Computed values

- Hg4SSe3 (space group P3m1): Stillinger-Weber (force field) (remark: without LO-TO splitting) highest optical phonon frequency at Γ 335 cm-1
- Ag1 Ga1 Y2 (space group P4/mmm), P = 1.5 GPa: PET-OMat-S (machine-learned potential) minimum optical phonon frequency ω_min at the Γ point (imaginary modes negative) 94.64 cm-1
- Ru5Pt (space group P-6m2): DFT (PBE) elastic tensor component C33 555.7 GPa, elastic tensor component C44 126.8 GPa, Poisson's ratio (Hill) 0.279, longitudinal wave speed cL in a polycrystal 6.091 km s⁻¹, transverse elastic wave velocity in the polycrystal 3.370 km s⁻¹, Debye temperature from elastic constants 462.5 K
- Pt1 S3 Se1 Ti1, freestanding sheet, cell parameters taken from SnPtS3Se: HSE03 calculated energy band gap 1.4 eV
- Si4 Ta1 W1 (space group Cmmm): MACE-MPA-0 (machine-learned potential) E_f -0.4 eV per atom
- β-Ge3N4 (space group P6_3/m): DFT (PBEsol) (remark: doubtful) E_f -0.1 eV per atom [experimental value: Ge3N4 (phase not stated): formation enthalpy -67 kJ/mol (298 K)]
- Al1 Ga2 In1 O6 (space group P-3m1), +1% (0001) biaxial strain: GLLB-SC calculated min. direct gap 4.312 eV
- Co1 Mn2 Ni1 (space group P4/mmm): DFT (PBE) (remark: doubtful) average electron speed at the Fermi level 2.676 10⁵ m/s